Calculated properties

At the HSE06 ΔSCF on r²SCAN+rVV10 geometries level, a C atom (bonded to 3 H and C; one of 2 alike) of intact adsorbed AlMe2(OiPr) on dried non-crystalline SiO2 with strained, surface-exposed Si and free OH at an areal density of 1.4 nm⁻² (areal coverage of 0.69 per square nanometer) (remark: not checked against measurements; one small patch, and a learned potential made the glass; the surface is metastable, as it has a lower form; at best metastable, as a reacted form is lower) shows a C 1s binding energy shift relative to C bonded to 3 H and C in gas-phase AlMe2(OiPr) of 0.62 eV.
At the r²SCAN ΔSCF level, a C–O defect pair (C(Si)–O(i)) in beta-silicon nitride (space group P63/m) (charge -2, atom: C with 1 O at 1.23 Å and 2 N at 1.43 to 1.44 Å, part of the defect) (remark: such values missed their lab check) shows a C 1s binding energy minus that of carbon substituting for silicon in charge state 0 of -1.87 eV, an initial-state contribution to the C 1s core-level shift relative to substitutional C on the Si site in charge state 0 of -2.12 eV and a core-hole screening contribution to the C 1s binding-energy shift with respect to substitutional C_Si with charge 0 of 0.25 eV.
According to r²SCAN ΔSCF on r²SCAN+rVV10 geometries, a C atom (in C5H3F6O2; bonded to 2 C and O) of reacted hexafluoroacetylacetone (enol) (turned into C5H3F6O2 (with H from the slab, on Si)) on H/Si(111) (1 ML, one H on each top Si) (areal coverage of 0.87 per square nanometer) (remark: not checked against measurements; other products may be lower) has a C 1s binding energy shift relative to C bonded to O and 2 C in gas-phase Hhfac (heavy-atom neighbors at 1.31, 1.36 and 1.52 Å) of -2.69 eV, an initial-state part of the C 1s shift (relative to C bonded to O and 2 C in gaseous Hhfac, 1.31, 1.36 and 1.52 Å from its heavy neighbours) of -1.46 eV and a final-state (screening) part of the C 1s shift (relative to C bonded to O and 2 C in gaseous Hhfac, 1.31, 1.36 and 1.52 Å from its heavy neighbours) of -1.23 eV.
According to r²SCAN ΔSCF on r²SCAN+rVV10 geometries, a C atom (bonded to H and 2 C, and to Ir of the surface; one of 6 alike) of intact adsorbed benzene on bare Ir(111) surface (areal coverage of 0.98 per square nanometer) (remark: not checked against measurements) has a core-level C 1s binding-energy shift (relative to C bonded to H and 2 C in gaseous C6H6, after adding the adsorbate-free surface's work function) of -0.51 eV, an initial-state part of the C 1s shift (relative to C bonded to H and 2 C in gaseous C6H6, after adding the adsorbate-free surface's work function) of 2.34 eV and a final-state (screening) part of the C 1s shift (relative to C bonded to H and 2 C in gaseous C6H6, after adding the adsorbate-free surface's work function) of -2.85 eV.
According to r²SCAN ΔSCF on r²SCAN+rVV10 geometries, a C atom (in CH4Al; bonded to 3 H and Al) of reacted AlMe (turned into CH4Al (with H from the slab, on O)) on hydroxylated alpha-phase Al2O3 (0001) with 15.3 × 10¹⁴ bridging OH groups per cm² (areal coverage of 0.73 per square nanometer) (remark: not checked against measurements; other products may be lower) has a core-level C 1s binding-energy shift (relative to C bonded to 3 H and Al in gaseous AlMe) of -1.66 eV, an initial-state part of the C 1s shift (relative to C bonded to 3 H and Al in gaseous AlMe) of -0.88 eV and a final-state (screening) part of the C 1s shift (relative to C bonded to 3 H and Al in gaseous AlMe) of -0.78 eV.
At the PBEsol ΔSCF on r²SCAN+rVV10 geometries level, a C atom (bonded to 2 H, C and Zn, and to Hf of the surface) of intact adsorbed ZnEt2 on bare, unpassivated (-111) surface of the monoclinic polymorph of HfO2 (areal coverage of 0.76 per square nanometer) (remark: not checked against measurements) shows a core-level C 1s binding-energy shift (relative to C bonded to 2 H, C and Zn in gaseous ZnEt2) of -0.81 eV.
According to PBEsol ΔSCF on r²SCAN+rVV10 geometries, a C atom (bonded to 3 H and C) of intact adsorbed RuCpEt(CO)2 on bare Mo(110) surface (areal coverage of 0.89 per square nanometer) (remark: not checked against measurements) has a core-level C 1s binding-energy shift (relative to C bonded to 3 H and C in gaseous RuCpEt(CO)2, after adding the adsorbate-free surface's work function) of -0.83 eV.
According to PBEsol ΔSCF on r²SCAN+rVV10 geometries, a C atom (bonded to 2 H and 2 C; one of 2 alike) of intact adsorbed BuSH on (2×2)-O/Ru(0001) (0.25 ML, hcp hollow) (areal coverage of 0.99 per square nanometer) (remark: not checked against measurements; the hole is probably overscreened in this small cell) has a core-level C 1s binding-energy shift (relative to C bonded to 2 H and 2 C in gaseous BuSH, 1.52 and 1.53 Å from its heavy neighbours, after adding the adsorbate-free surface's work function) of -0.73 eV.
At the r²SCAN ΔSCF on r²SCAN+rVV10 geometries level, a C atom (bonded to 3 H and Al; one of 2 alike) of intact adsorbed AlHMe2 on bare NiAl(110) (coverage 1.08 per nm²) (remark: not checked against measurements; partly dissociated, with a bond stretched by over 18%) shows a core-level C 1s binding-energy shift (relative to C bonded to 3 H and Al in gaseous AlHMe2, after adding the adsorbate-free surface's work function) of -1.91 eV, an initial-state part of the C 1s shift (relative to C bonded to 3 H and Al in gaseous AlHMe2, after adding the adsorbate-free surface's work function) of 0.37 eV and a final-state (screening) part of the C 1s shift (relative to C bonded to 3 H and Al in gaseous AlHMe2, after adding the adsorbate-free surface's work function) of -2.28 eV.
At the PBEsol ΔSCF on r²SCAN+rVV10 geometries level, a C atom (bonded to 2 O and C) of intact adsorbed acetic acid on pristine TiN(100) (areal coverage of 0.86 per square nanometer) (remark: not checked against measurements) shows a vacuum-referenced C 1s binding-energy shift (work function of the adsorbate-free surface added) vs. gas-phase AcOH (C bonded to 2 O and C) of -4.58 eV.
At the RPBE ΔSCF on r²SCAN+rVV10 geometries level, a C atom (in C2H3O; bonded to O and C, and to Co of the surface) of reacted acetic acid (split into C2H3O (on Co and Si) and OH (on Si)) on CoSi2(111) without adsorbates, its outer trilayer consisting of one Co plane between two Si planes (areal coverage of 0.91 per square nanometer) (remark: not checked against measurements; other products may be lower) shows a vacuum-referenced C 1s binding-energy shift (work function of the adsorbate-free surface added) vs. gas-phase AcOH (C bonded to 2 O and C) of -4.83 eV.